Relaxed structures from a DFT study of the asymmetric 48.2° grain boundary (5 -7 1)/(-1 -1 1) (Σ15) in L12 Al3Li

They can include metastable forms and reference structures, such as a clean host or a free molecule. Learned potentials proposed many of the starting structures, and made any amorphous part.

A form of the boundary (204 Al and 68 Li atoms), relaxed in r2SCAN:
272
Lattice="9.8003 0 0.0052 4.9001 14.1455 0.0025 1.9774 -6.9162 32.1142" pbc="T T T"
Al 0 0 0
Al 4.9 0 0
Li 2.45 7.073 0
Al 4.085 4.801 0.452
Li 8.983 4.808 0.455
Al 6.538 11.879 0.453
Al 11.434 11.879 0.47
Li 5.718 2.548 0.934
Al 10.619 2.547 0.927
Al 8.172 9.621 0.934
Al 13.067 9.622 0.939
Li 2.452 0.28 1.371
Al 7.35 0.276 1.389
Al 4.897 7.351 1.386
Al 9.798 7.36 1.377
Al 6.537 5.082 1.838
Al 11.435 5.09 1.806
Al 8.986 12.158 1.838
Li 13.89 12.154 1.828
Al 3.276 2.832 2.324
Al 8.168 2.825 2.333
Al 5.72 9.896 2.323
Li 10.621 9.91 2.348
Al 4.903 0.564 2.77
Al 9.812 0.551 2.756
Li 7.352 7.636 2.757
Al 12.244 7.637 2.763
Li 4.087 5.362 3.219
Al 8.98 5.371 3.234
Al 6.538 12.438 3.239
Al 11.429 12.426 3.269
Al 5.719 3.105 3.711
Li 10.633 3.122 3.665
Al 8.178 10.196 3.722
Al 13.073 10.187 3.736
Al 2.443 0.817 4.111
Li 7.343 0.822 4.124
Al 4.902 7.903 4.134
Al 9.794 7.906 4.151
Al 11.429 5.628 4.525
Al 13.913 12.693 4.532
Al 6.54 5.639 4.588
Li 8.988 12.691 4.561
Al 8.206 3.379 5.143
Li 5.733 10.451 5.144
Al 3.258 3.419 5.153
Al 10.643 10.481 5.197
Al 4.871 1.17 5.519
Al 9.79 1.177 5.465
Al 7.358 8.234 5.499
Li 12.261 8.251 5.503
Al 4.066 5.93 5.989
Al 1.592 -1.206 6.054
Al 6.472 -1.144 6.098
Li 8.943 5.882 6.052
Li 5.758 3.702 6.603
Al 10.639 3.673 6.593
Al 8.148 10.745 6.622
Al 13.123 10.765 6.624
Al 2.36 1.367 6.831
Al 7.298 1.384 6.842
Al 4.882 8.464 6.852
Al 9.702 8.459 6.851
Al 4.044 -0.799 7.144
Al 8.954 -0.783 7.121
Al 11.462 6.261 7.095
Al 6.492 6.343 7.213
Li 3.373 3.71 8.345
Al 5.809 10.814 8.259
Li 10.713 10.771 8.287
Li 8.337 3.652 8.399
Al 1.061 -0.635 9.04
Al 5.965 -0.558 9.036
Li 3.548 6.505 9.024
Al 5.97 2.179 9.116
Al 10.822 2.195 9.111
Al 8.385 6.46 9.132
Li 8.329 9.281 9.15
Al 13.219 9.327 9.056
Al 8.445 0.823 9.239
Al 10.722 4.983 9.226
Al 10.822 7.883 9.194
Al 8.203 12.01 9.242
Li 3.474 0.796 9.259
Al 5.92 4.918 9.301
Al 5.893 7.99 9.281
Li 13.238 12.039 9.282
Li 5.121 -2.05 11.362
Al 10.011 -2.021 11.431
Al 7.522 -0.634 11.436
Al 5.102 0.788 11.438
Al 2.608 2.232 11.43
Al 7.522 2.231 11.423
Al 9.949 3.593 11.437
Al 7.552 5.038 11.428
Al 12.427 5.013 11.395
Al 5.071 6.436 11.445
Al 12.459 7.85 11.432
Al 2.63 -0.616 11.471
Li 9.998 0.781 11.48
Li 5.031 3.586 11.473
Li 9.982 6.456 11.48
Al 7.536 7.864 11.461
Li 5.073 9.326 11.466
Al 10.001 9.284 11.451
Al 7.542 10.674 11.485
Al 12.439 10.659 11.458
Al 4.269 -0.639 13.742
Al 9.169 -0.636 13.745
Li 6.717 0.781 13.739
Al 11.627 0.798 13.748
Al 6.706 3.616 13.744
Li 11.611 3.62 13.734
Li 6.715 6.443 13.749
Al 11.625 6.438 13.737
Al 9.164 10.69 13.743
Al 14.058 10.698 13.75
Al 6.709 -2.05 13.751
Li 1.811 -2.038 13.769
Al 4.263 2.19 13.762
Al 9.162 2.196 13.76
Al 4.259 5.025 13.755
Al 9.172 5.032 13.756
Al 9.18 7.869 13.755
Al 14.066 7.859 13.757
Al 6.709 9.264 13.774
Li 11.624 9.262 13.764
Al 0.997 -3.458 16.057
Al 5.897 -3.458 16.057
Al 3.445 -2.048 16.054
Li 8.343 -2.042 16.055
Al 5.895 -0.628 16.057
Al 10.797 -0.623 16.051
Li 3.446 0.781 16.058
Al 8.349 0.787 16.056
Al 5.896 2.194 16.055
Al 10.798 2.204 16.057
Al 3.447 3.615 16.057
Li 8.347 3.615 16.057
Al 5.897 5.025 16.056
Al 10.799 5.035 16.058
Al 8.346 6.442 16.057
Li 13.249 6.448 16.055
Al 5.898 7.852 16.062
Al 10.8 7.857 16.056
Li 8.352 9.271 16.058
Al 13.25 9.277 16.059
Li 5.071 -2.033 18.349
Al 9.986 -2.034 18.339
Li 14.884 9.267 18.345
Al 2.637 -3.469 18.363
Al 7.531 -3.461 18.371
Al 2.629 -0.63 18.356
Al 7.515 -0.64 18.358
Al 5.069 0.792 18.376
Li 9.98 0.786 18.364
Al 7.523 2.197 18.357
Al 12.436 2.204 18.358
Li 5.083 3.609 18.379
Al 9.989 3.613 18.37
Al 7.533 5.033 18.353
Al 12.432 5.039 18.351
Al 5.068 6.431 18.365
Li 9.978 6.448 18.374
Al 7.526 7.866 18.368
Al 12.426 7.869 18.371
Al 9.986 9.279 18.362
Al 9.153 -3.445 20.628
Li 11.622 -2.097 20.648
Li 6.713 0.773 20.633
Li 11.664 3.643 20.641
Li 6.696 6.448 20.633
Al 14.065 7.845 20.643
Al 4.256 -3.43 20.655
Al 6.693 -2.054 20.662
Al 4.236 -0.621 20.681
Al 9.159 -0.635 20.652
Al 11.624 0.793 20.668
Al 4.268 2.216 20.718
Al 9.143 2.191 20.685
Al 6.746 3.637 20.676
Al 9.173 4.998 20.69
Al 14.087 4.997 20.683
Al 11.593 6.441 20.676
Al 9.173 7.863 20.677
Al 6.684 9.25 20.682
Li 11.574 9.279 20.751
Li 3.457 -4.81 22.832
Al 10.802 -0.761 22.833
Al 10.774 2.311 22.812
Al 8.492 -4.781 22.871
Al 5.873 -0.653 22.919
Al 5.972 2.246 22.888
Al 8.25 6.406 22.874
Li 13.22 6.433 22.854
Li 8.366 -2.052 22.964
Al 8.31 0.77 22.982
Al 5.873 5.034 23.002
Al 10.725 5.05 22.997
Al 3.475 -2.098 23.057
Li 13.147 0.724 23.089
Al 10.73 7.787 23.077
Al 15.634 7.864 23.073
Li 8.358 3.577 23.714
Li 5.982 -3.542 23.826
Li 13.322 3.519 23.768
Al 10.886 -3.585 23.854
Al 10.203 0.886 24.9
Al 5.233 0.968 25.018
Al 7.741 8.013 24.992
Al 12.651 8.028 24.969
Al 6.992 -1.23 25.262
Al 11.813 -1.235 25.261
Al 9.397 5.845 25.271
Al 14.335 5.862 25.282
Al 3.572 -3.536 25.489
Al 8.547 -3.516 25.492
Li 10.937 3.527 25.51
Al 6.056 3.557 25.52
Al 10.223 8.374 26.015
Li 7.752 1.347 26.061
Al 12.629 1.299 26.124
Al 15.103 8.435 26.059
Li 4.434 -1.022 26.61
Al 9.337 -1.005 26.614
Al 6.905 6.052 26.648
Al 11.824 6.059 26.594
Al 6.052 -3.252 26.916
Li 10.962 -3.222 26.969
Al 13.437 3.81 26.96
Al 8.489 3.85 26.97
Al 10.154 1.59 27.525
Al 2.782 -5.463 27.581
Li 7.707 -5.462 27.552
Al 5.266 1.601 27.589
Al 6.901 -0.677 27.962
Al 11.792 -0.674 27.98
Li 9.352 6.407 27.989
Al 14.252 6.412 28.003
Al 3.622 -2.958 28.377
Al 8.517 -2.967 28.391
Li 6.062 4.107 28.448
Al 10.975 4.124 28.402
Al 5.266 -5.197 28.844
Al 10.157 -5.208 28.874
Al 7.714 1.858 28.879
Li 12.608 1.867 28.895
Al 4.45 -0.408 29.35
Al 11.791 6.665 29.343
Li 9.343 -0.407 29.356
Al 6.883 6.678 29.357
Li 6.074 -2.68 29.765
Al 10.974 -2.667 29.79
Al 8.527 4.404 29.78
Al 13.419 4.397 29.789
Li 2.805 -4.925 30.285
Al 7.709 -4.929 30.275
Al 5.26 2.139 30.307
Al 10.158 2.147 30.275
Al 6.897 -0.131 30.736
Al 11.798 -0.122 30.727
Li 14.243 6.949 30.742
Al 9.345 6.954 30.724
Al 3.628 -2.393 31.174
Al 8.523 -2.392 31.179
Al 6.076 4.682 31.186
Li 10.977 4.681 31.179
Al 5.261 -4.65 31.643
Al 10.156 -4.649 31.66
Li 7.712 2.421 31.658
Al 12.609 2.428 31.661
Al 9.328 0.157 32.114

A form of the boundary (192 Al and 64 Li atoms), relaxed in r2SCAN:
256
Lattice="9.8003 0 0.0093 4.9001 14.1455 -0.0032 -4.4281 2.1295 30.3378" pbc="T T T"
Al 0 0 0
Li 2.45 7.073 0
Al 7.35 7.073 0
Li 8.989 4.806 0.444
Al 4.085 4.804 0.461
Al 6.531 11.889 0.468
Al 11.427 11.883 0.458
Al 0.824 2.541 0.918
Li 5.721 2.534 0.906
Al 3.264 9.608 0.919
Al 8.17 9.617 0.908
Li 2.46 0.294 1.422
Al 7.357 0.273 1.387
Al 4.9 7.354 1.409
Al 9.814 7.362 1.413
Al 6.545 5.084 1.828
Li 4.084 12.162 1.837
Al 8.986 12.162 1.839
Al 1.636 5.089 1.856
Al 8.167 2.819 2.304
Al 5.711 9.898 2.318
Li 10.622 9.896 2.317
Al 3.256 2.813 2.351
Li 7.364 7.65 2.743
Al 0.019 0.572 2.785
Al 4.904 0.561 2.794
Al 2.449 7.631 2.804
Li 4.079 5.353 3.196
Al 8.979 5.35 3.184
Al 6.532 12.438 3.218
Al 11.44 12.434 3.212
Li 0.821 3.068 3.649
Al 5.733 3.07 3.593
Al 8.165 10.158 3.621
Al 3.267 10.169 3.668
Li 7.373 0.827 4.187
Al 4.938 7.908 4.222
Al 9.805 7.951 4.246
Al 2.474 0.846 4.295
Al 6.531 5.703 4.535
Al 1.623 5.683 4.612
Al 4.081 12.775 4.585
Li 8.991 12.767 4.579
Al 8.133 3.333 5.061
Li 5.678 10.409 5.107
Al 10.595 10.475 5.095
Al 3.204 3.377 5.181
Al 0.018 1.117 5.725
Al 4.949 1.141 5.662
Li 2.502 8.222 5.71
Al 7.375 8.207 5.661
Al 4.055 5.882 5.922
Al 8.905 5.91 5.908
Al 6.428 12.952 5.948
Al 11.433 13.005 5.952
Al 0.728 3.724 6.242
Al 5.723 3.722 6.19
Al 8.175 10.799 6.199
Al 3.243 10.856 6.289
Li 2.637 1.135 7.345
Li 5.087 8.211 7.407
Li 9.962 8.226 7.455
Li 7.553 1.143 7.556
Li 7.745 3.945 8.036
Al 2.773 3.872 8.13
Li 10.132 10.995 8.109
Al 2.789 6.667 8.219
Al 7.578 6.765 8.194
Al 5.186 10.983 8.206
Al 9.992 13.83 8.181
Al 5.244 5.356 8.333
Li 10.099 5.364 8.349
Al 7.503 9.489 8.331
Al 7.617 12.442 8.306
Al 5.159 13.832 8.269
Al 0.339 2.416 8.434
Al 5.108 2.403 8.401
Al 2.727 9.453 8.402
Al 12.536 12.49 8.378
Al 6.83 2.484 10.53
Al 1.921 5.29 10.535
Al 9.204 6.74 10.53
Al 4.325 6.753 10.531
Al 9.229 9.527 10.501
Al 4.356 9.551 10.536
Al 11.685 10.954 10.549
Al 9.253 12.361 10.542
Al 4.334 1.01 10.605
Al -0.581 1.05 10.577
Li 1.954 2.48 10.581
Al 4.351 3.909 10.581
Al 9.249 3.879 10.575
Li 6.816 5.309 10.576
Li 1.83 8.092 10.566
Al 6.754 8.118 10.556
Li 6.79 10.963 10.587
Al 4.346 12.363 10.595
Al 6.785 13.798 10.569
Li 11.671 13.805 10.584
Al 5.967 1.073 12.85
Li 8.411 8.134 12.847
Al 1.063 1.051 12.86
Al 3.521 2.468 12.884
Li 8.418 2.479 12.881
Al 1.067 3.885 12.862
Al 5.971 3.883 12.858
Li 3.509 5.311 12.863
Al 8.43 5.317 12.862
Al 1.058 6.71 12.875
Al 5.96 6.708 12.869
Al 3.506 8.133 12.852
Al 5.971 9.545 12.873
Al 10.857 9.54 12.863
Li 3.516 10.943 12.87
Al 8.428 10.951 12.853
Al 5.979 12.375 12.876
Al 10.871 12.371 12.874
Al 3.518 13.774 12.885
Li 8.425 13.773 12.898
Al 0.244 2.471 15.167
Li 5.153 2.472 15.168
Al 2.698 3.893 15.172
Al 7.603 3.889 15.167
Li 0.249 5.304 15.174
Al 5.151 5.303 15.167
Al 2.699 6.718 15.17
Al 7.602 6.715 15.17
Al 0.25 8.129 15.172
Li 5.151 8.129 15.172
Al 2.699 9.543 15.173
Al 7.603 9.54 15.173
Al 5.151 10.955 15.177
Li 10.052 10.954 15.169
Al 2.698 12.369 15.176
Al 7.603 12.366 15.172
Li 5.148 13.786 15.175
Al 10.057 13.787 15.177
Al 2.7 15.202 15.168
Al 7.601 15.202 15.168
Li 1.876 2.485 17.445
Al 6.783 2.484 17.458
Al -0.57 3.887 17.469
Al 4.323 3.883 17.468
Al 1.873 5.307 17.49
Li 6.785 5.315 17.473
Al -0.556 6.718 17.48
Al 4.331 6.713 17.47
Li 1.891 8.124 17.496
Al 6.796 8.125 17.492
Al 4.341 9.55 17.475
Al 9.243 9.548 17.469
Al 1.871 10.941 17.481
Li 6.792 10.947 17.48
Al 4.33 12.375 17.485
Al 9.234 12.373 17.481
Li 1.883 13.779 17.462
Al 6.78 13.79 17.459
Al 4.334 15.185 17.494
Al 9.238 15.208 17.483
Al 5.955 3.895 19.748
Al 5.967 15.248 19.738
Li -1.369 2.453 19.759
Al 3.516 2.46 19.775
Al 1.049 3.897 19.801
Al -1.384 5.304 19.794
Li 3.511 5.295 19.756
Al 1.072 6.731 19.842
Al 5.946 6.707 19.807
Al 3.547 8.14 19.787
Li 8.471 8.166 19.777
Al 1.097 9.518 19.814
Al 5.976 9.505 19.812
Li 3.485 10.949 19.767
Al 8.38 10.968 19.808
Al 5.951 12.35 19.762
Al 1.052 12.379 19.768
Al 3.471 13.774 19.813
Li 8.347 13.778 19.763
Al 10.882 15.208 19.767
Al 7.575 6.805 21.941
Al 9.962 13.842 21.909
Al 5.194 13.855 21.942
Al -2.235 3.768 21.965
Al 2.684 3.816 22.037
Al 2.798 6.769 22.013
Li 0.202 10.894 21.994
Al 5.058 10.902 22.01
Al 5.142 2.426 22.074
Al 5.115 5.275 22.137
Al 2.723 9.493 22.149
Al 7.512 9.591 22.125
Al 0.309 2.428 22.162
Li 0.169 5.263 22.234
Al 7.528 12.386 22.213
Li 2.556 12.313 22.308
Li 2.749 15.115 22.787
Li 0.339 8.032 22.888
Li 5.214 8.047 22.936
Li 7.664 15.123 22.998
Al 7.058 5.402 24.054
Al 2.126 5.459 24.144
Al 9.573 12.534 24.101
Al 4.578 12.536 24.153
Al -1.132 3.253 24.391
Al 3.873 3.306 24.395
Al 1.396 10.348 24.436
Al 6.246 10.376 24.421
Li 7.799 8.036 24.633
Al 10.283 15.141 24.618
Al 2.926 8.051 24.682
Al 5.353 15.117 24.681
Al -0.294 5.783 25.248
Li 4.623 5.849 25.236
Al 7.097 12.881 25.163
Al 2.169 12.925 25.283
Al 8.678 10.575 25.731
Li 1.31 3.491 25.764
Al 6.22 3.483 25.758
Al 3.771 10.555 25.808
Al 7.827 15.412 26.048
Al 0.496 8.307 26.097
Al 5.363 8.35 26.121
Li 2.928 15.431 26.157
Al 2.137 6.1 26.722
Al 7.034 6.089 26.675
Li 9.48 13.19 26.695
Al 4.568 13.188 26.75
Al -1.139 3.824 27.131
Al 3.77 3.82 27.125
Li 6.222 10.905 27.147
Al 1.323 10.908 27.159
Al 7.852 8.627 27.54
Al 5.397 15.697 27.549
Li 2.937 8.608 27.6
Al 10.282 15.686 27.558
Li -0.321 6.362 28.026
Al 4.59 6.36 28.026
Al 2.134 13.439 28.039
Al 7.045 13.445 27.992
Al 1.315 4.096 28.504
Li 6.217 4.096 28.506
Al 3.756 11.174 28.515
Al 8.665 11.169 28.487
Al 0.487 8.896 28.931
Al 5.401 8.904 28.934
Li 7.841 15.964 28.921
Al 2.944 15.985 28.957
Al 2.131 6.641 29.435
Al 7.037 6.65 29.424
Li 4.58 13.724 29.438
Al 9.477 13.717 29.425
Al -1.125 4.375 29.886
Al 3.77 4.369 29.875
Li 1.312 11.452 29.899
Al 6.216 11.454 29.883
Al 0.472 2.129 30.338

A form of the boundary (207 Al and 69 Li atoms), relaxed in r2SCAN:
276
Lattice="9.8003 0 0.0059 4.9001 14.1455 0.0002 -2.8372 4.9519 32.6788" pbc="T T T"
Al 0 0 0
Al 4.9 0 0
Li 2.45 7.073 0
Al 7.35 7.073 0
Al 4.082 4.814 0.454
Li 8.984 4.817 0.455
Al 6.527 11.879 0.455
Al 11.433 11.877 0.467
Al 0.812 2.549 0.903
Li 5.717 2.532 0.901
Al 3.277 9.61 0.933
Al 8.168 9.618 0.907
Li 2.452 0.295 1.398
Al 7.348 0.275 1.387
Al 4.91 7.352 1.415
Al 9.815 7.359 1.416
Al 1.634 5.095 1.835
Al 6.542 5.073 1.823
Al 8.987 12.157 1.835
Li 4.082 12.17 1.854
Al 3.253 2.828 2.321
Al 8.174 2.82 2.313
Al 5.723 9.89 2.322
Li 10.628 9.888 2.325
Al 0.027 0.573 2.804
Al 4.891 0.577 2.78
Al 2.473 7.638 2.784
Li 7.383 7.63 2.766
Al 8.974 5.339 3.215
Li 4.085 5.358 3.198
Al 6.525 12.428 3.206
Al 11.431 12.442 3.23
Li 0.814 3.086 3.628
Al 5.723 3.072 3.61
Al 8.171 10.156 3.624
Al 3.283 10.165 3.68
Li 7.377 0.823 4.19
Al 2.445 0.863 4.239
Al 4.955 7.901 4.236
Al 9.813 7.944 4.24
Al 6.549 5.694 4.522
Al 1.633 5.682 4.559
Al 4.092 12.766 4.6
Li 8.995 12.777 4.57
Al 3.219 3.372 5.127
Li 5.7 10.397 5.134
Al 10.608 10.458 5.09
Al 8.11 3.318 5.152
Al -0.011 1.113 5.71
Li 4.958 1.153 5.714
Li 2.496 8.213 5.694
Al 7.405 8.174 5.695
Al 4.032 5.903 5.939
Li 8.939 5.882 5.908
Al 6.472 12.984 5.917
Al 11.437 12.956 5.987
Al 0.787 3.718 6.226
Al 5.67 3.773 6.2
Al 8.205 10.788 6.198
Al 3.241 10.842 6.3
Li 2.563 1.181 7.311
Li 9.947 8.208 7.435
Li 5.081 8.176 7.476
Li 12.44 15.243 7.593
Al 7.665 3.882 8.092
Li 10.118 10.962 8.147
Al 2.733 3.886 8.153
Al 2.686 6.679 8.211
Al 7.585 6.702 8.212
Al 10.016 13.803 8.21
Al 7.498 9.511 8.339
Al 5.157 10.963 8.251
Al 7.605 12.434 8.29
Al 5.139 13.787 8.256
Al 0.169 2.4 8.386
Al 5.078 2.4 8.402
Al 5.184 5.354 8.353
Al 10.054 5.371 8.359
Al 2.709 9.452 8.424
Al 12.523 12.441 8.426
Li 1.9 2.461 10.54
Al 6.814 2.496 10.507
Al 4.281 6.747 10.532
Al 6.728 8.1 10.534
Al 9.2 9.528 10.525
Al 9.232 12.353 10.545
Al 4.311 3.889 10.583
Al 9.218 3.9 10.571
Al 1.897 5.284 10.56
Li 6.773 5.305 10.594
Al 9.178 6.764 10.574
Li 1.818 8.1 10.596
Al 4.331 9.545 10.559
Al 11.666 10.937 10.585
Li 6.769 10.962 10.604
Al 4.321 12.353 10.629
Al 6.765 13.791 10.563
Li 11.651 13.806 10.598
Al 4.302 15.185 10.584
Al 9.208 15.154 10.614
Al 3.493 2.467 12.889
Li 8.389 2.478 12.897
Al 1.04 3.888 12.858
Al 5.949 3.877 12.864
Li 3.493 5.308 12.887
Al 8.404 5.318 12.87
Al 1.032 6.706 12.89
Al 5.935 6.707 12.875
Al 3.484 8.131 12.873
Li 8.373 8.142 12.869
Al 5.939 9.543 12.882
Al 10.831 9.54 12.886
Li 3.488 10.947 12.896
Al 8.397 10.948 12.869
Al 5.954 12.381 12.888
Al 10.839 12.374 12.886
Al 3.49 13.782 12.905
Li 8.396 13.768 12.907
Al 5.939 15.202 12.86
Al 10.84 15.214 12.865
Al 0.229 2.469 15.18
Li 5.131 2.475 15.183
Al 2.676 3.883 15.189
Al 7.573 3.889 15.186
Li 0.225 5.294 15.177
Al 5.127 5.3 15.177
Al 2.677 6.713 15.185
Al 7.571 6.717 15.176
Li 5.122 8.132 15.19
Al 10.02 8.124 15.187
Al 2.674 9.548 15.19
Al 7.578 9.543 15.182
Al 5.124 10.957 15.188
Li 10.026 10.958 15.191
Al 2.675 12.378 15.195
Al 7.58 12.37 15.193
Li 5.132 13.79 15.188
Al 10.033 13.794 15.187
Al 7.573 15.204 15.189
Al 12.479 15.203 15.198
Al -0.596 3.887 17.483
Al 4.31 3.887 17.493
Al 1.85 5.297 17.494
Li 6.751 5.301 17.493
Al 4.303 6.721 17.488
Al 9.208 6.713 17.487
Li 1.857 8.133 17.491
Al 6.759 8.134 17.493
Al 4.305 9.548 17.499
Al 9.209 9.543 17.492
Al 1.863 10.967 17.495
Li 6.761 10.959 17.491
Al 4.312 12.374 17.505
Al 9.206 12.378 17.497
Al 6.756 13.791 17.504
Li 11.658 13.797 17.504
Al 4.31 15.202 17.495
Al 9.207 15.208 17.492
Li 6.752 16.616 17.499
Al 11.654 16.622 17.502
Al 1.043 3.877 19.817
Al 5.944 3.889 19.822
Li 3.487 5.323 19.775
Al 8.393 5.309 19.777
Al 1.044 6.717 19.795
Al 5.929 6.71 19.794
Al 3.487 8.143 19.813
Li 8.395 8.144 19.785
Al 5.944 9.548 19.8
Al 1.052 9.551 19.795
Li 3.51 10.949 19.813
Al 8.399 10.96 19.809
Al 5.948 12.384 19.807
Al 10.851 12.385 19.791
Al 3.479 13.773 19.812
Li 8.39 13.783 19.795
Al 5.934 15.214 19.818
Al 10.843 15.203 19.823
Li 3.494 16.613 19.785
Al 8.39 16.624 19.792
Al 2.675 3.937 22.068
Al 7.581 3.906 22.097
Li 0.232 5.285 22.083
Al 5.118 5.3 22.119
Al 2.651 6.738 22.136
Al 7.562 6.738 22.052
Li 5.114 8.129 22.077
Al 0.217 8.154 22.097
Al 7.552 9.546 22.123
Al 5.155 10.991 22.147
Li 10.065 10.991 22.086
Al 2.705 12.327 22.108
Al 7.603 12.344 22.149
Li 5.11 13.786 22.088
Al 9.986 13.807 22.121
Al 2.665 15.191 22.111
Al 7.572 15.202 22.099
Li 9.983 16.63 22.141
Al 2.683 9.563 22.156
Al 5.07 16.595 22.175
Al -0.64 6.65 24.256
Al 4.385 9.58 24.343
Al 9.174 9.639 24.258
Al 1.829 13.72 24.322
Al 6.699 13.737 24.329
Al 6.805 16.691 24.28
Al 11.714 16.691 24.295
Al 6.744 5.304 24.426
Al 4.278 6.657 24.391
Al 6.726 8.128 24.43
Al 1.867 5.288 24.472
Li 1.765 8.129 24.534
Al 4.298 12.389 24.47
Al 9.197 12.412 24.471
Al 9.15 15.205 24.528
Al 4.218 15.209 24.589
Li -0.557 3.848 25.089
Li 1.936 10.883 25.247
Li 6.802 10.915 25.206
Li 9.32 17.91 25.371
Al 8.642 8.249 26.382
Al 3.678 8.303 26.483
Al 6.213 15.318 26.482
Al 11.096 15.373 26.455
Al 0.446 6.135 26.694
Al 7.851 13.188 26.742
Al 5.411 6.107 26.765
Li 2.944 13.209 26.774
Al 4.478 10.917 26.987
Li 9.387 10.878 26.988
Li 6.925 17.938 26.968
Al 11.894 17.978 26.971
Li 6.183 8.694 27.547
Al 3.773 15.773 27.529
Al 1.275 8.633 27.591
Al 8.664 15.719 27.554
Li 2.888 6.313 28.111
Al 7.791 6.325 28.082
Al 10.25 13.409 28.122
Al 5.334 13.397 28.16
Al 2.07 11.147 28.442
Al 6.928 11.19 28.445
Al 9.438 18.228 28.443
Li 4.506 18.268 28.491
Al 8.6 8.926 29.002
Al 3.712 8.935 29.057
Al 6.16 16.019 29.071
Li 11.069 16.005 29.053
Al 0.452 6.649 29.452
Al 5.358 6.663 29.475
Li 7.798 13.733 29.484
Al 2.909 13.752 29.467
Li 4.5 11.461 29.916
Al 9.41 11.453 29.897
Al 6.992 18.514 29.901
Al 11.856 18.518 29.877
Li 1.255 9.203 30.356
Al 6.16 9.201 30.36
Al 3.709 16.271 30.368
Al 8.63 16.263 30.361
Al 2.896 6.934 30.846
Li 7.801 6.921 30.828
Al 10.249 13.996 30.847
Al 5.341 14.018 30.858
Al 2.068 11.732 31.266
Al 6.973 11.739 31.267
Al 4.535 18.816 31.294
Li 9.431 18.796 31.283
Al 8.607 9.481 31.749
Al 3.715 9.473 31.774
Al 11.071 16.542 31.778
Li 6.167 16.559 31.78
Al 0.45 7.214 32.214
Al 5.356 7.212 32.227
Li 2.899 14.274 32.227
Al 7.801 14.277 32.228
